First-principles data

GGA-PBEsol run on YFe2BSi (No. 107) (remark: doubtful: it relaxed to a cell whose proportions differ from the given one's by over 8%) finished: net moment = 0.27 μB/atom
GGA-PBEsol run on HfRh2Zn (No. 123), neutral carbon interstitial (C_i), 32-site supercell finished: density of states within about 0.4 eV of the Fermi level = 0.285 states/eV per atom
HSE run on Cu7Al (Fm-3m), neutral Cu vacancy (next to 12 Cu), 32-atom cell, Al-rich (remark: doubtful: it includes the strain energy of another functional's geometry) finished: defect formation energy = 0.80 eV
HISS run on Y2PtSi (Amm2), neutral Pt vacancy, 24-atom cell finished: density of states within about 0.4 eV of the Fermi level = 0.393 states/eV per atom
r²SCAN run on TiNi3Al4 (I4/mmm) finished: volume = 13.0 Å³/atom
r²SCAN run on Zr3AlC2 MAX phase finished: density of states within about 0.4 eV of the Fermi level = 0.268 states/eV per atom
PBEsol+DMFT run on NbIrCo4 (No. 216), neutral iridium monovacancy (V_Ir), 24-site supercell finished: largest lasting moment of a d shell in the paramagnet = 0.596 μB, largest instantaneous moment of a d shell = 1.747 μB
r2SCAN+rVV10 run on SrMgPdSi2 (No. 119) finished: density of states within about 0.2 eV of the Fermi level = 0.297 states/eV per atom
r²SCAN run on BeCd2SeTe2 (100) (No. 119), d_slab = 8.5 Å finished: surface energy = 0.31 J/m2
r²SCAN run on Pt3Si (Pnma), (001) surface, 8.3 Å film finished: surface energy = 1.74 J/m2
r2SCAN+D3(BJ)+SOC run on Cd3HgS4 (No. 1), neutral cadmium monovacancy (V_Cd) (site 6 of 6), 32-atom supercell, referenced to the pure elements (remark: doubtful: it includes the strain energy of another functional's geometry) finished: defect formation energy = 4.54 eV
r2SCAN+D3(BJ) run on HfZrSSe3 (Cm), sheet, 3 layers finished: cleavage energy = 0.35 J/m2
r²SCAN run on Ge2Si3C2 (Cm), neutral Ge vacancy (site 3 of 4), 42-atom cell, from the pure elements finished: defect formation energy = 4.13 eV
r²SCAN run on A15 Mo3Ge (No. 223), zirconium on the molybdenum site (Zr_Mo), sublattice concentration 1/24 finished: substitution energy = -0.51 eV
GGA-PBEsol run on LaAg5Zn7 (C2) finished: lattice constant a = 10.62 Å, lattice constant b = 8.968 Å, lattice constant c = 5.434 Å
r²SCAN run on scheelite-type ScVO4 (No. 88), gallium on the vanadium site (Ga_V), sublattice concentration 1/8 finished: net spin moment of the cell = 2 μB, largest spin moment on one atom = 0.308 μB
r²SCAN run on Mo2SiGe3 (010) (No. 8), d_slab = 8.2 Å finished: calculated band gap = 0.00 eV
r2SCAN+rVV10 run on RuIrO4 (No. 109) finished: energy of formation = -1.12 eV/atom
r²SCAN run on CaWO4 (I41/a), Zr substituting for Ca, 25% Zr finished: lattice constant c = 11.02 Å, mean distance from the doped site to its 8 nearest neighbours = 2.247 Å, change in volume per atom = -7.034 %
HSE run on NiSeO3 (100) (No. 62), d_slab = 5.8 Å (remark: not the ground state) finished: largest spin moment on one atom = 1.738 μB
r²SCAN run on Na3NbS2Se2 (No. 42), neutral selenium antisite on the niobium site (Se_Nb), 32-site supercell finished: net spin moment of the cell = 1 μB, largest spin moment on one atom = 0.285 μB
rMS-RPBEl run on Na2MnSnSe4 (No. 81), neutral copper interstitial (Cu_i), 32-atom supercell, referenced to the pure elements (remark: doubtful: it includes the strain energy of another functional's geometry) finished: defect formation energy = 1.24 eV
HSE run on TiTaNbIr (F-43m), (110) surface, 8.9 Å film (remark: doubtful: it includes the strain energy of another functional's geometry) finished: surface energy = 2.57 J/m2
PET-OMAD-S (machine-learned potential) run on CdPtGe (No. 62) (remark: doubtful: it relaxed to a cell whose proportions differ from the given one's by over 8%) finished: shear modulus (Hill average) = 27.80 GPa, Young's modulus (Hill average) = 77.37 GPa, highest zone-centre vibration of the computed cell = 204.9 cm⁻¹, Poisson's ratio (Hill average) = 0.392, longitudinal speed of sound in a polycrystal = 3.595 km/s, transverse speed of sound in a polycrystal = 1.517 km/s